r2SCAN+rVV10 predicts that the reaction Ru(dmbd)(CO)3 → C9H9O3Ru* + H* (dissociative adsorption; dmbd = 2,3-dimethylbutadiene) on uncovered Ru(0001) surface (1.01 nm² cell) (remark: this method missed its lab check on barriers; a further reaction gives a lower product; a lower path may exist; other bonds change too) has a reverse activation energy of 1.65 eV.
rev-vdW-DF2//r2SCAN+rVV10 gives the etch step (*N)SiF3 + NH3(g) → *NH + SiF3(NH2)(g) (NH3 breaking the last Si-N back bond; once the site has reacted with 2 HF) on β-Si₃N₄ (0001) slab with 6.0 surface NH₂ and 6.0 surface NH per square nanometer (1.50 nm² cell) (remark: r2SCAN+rVV10 missed its lab check on barriers; a higher saddle may lie on the way; the by-product is still bonded; the saddle covers only a later part of the step; the saddle covers only part of the step) a backward barrier from the adsorbed product state of 0.65 eV.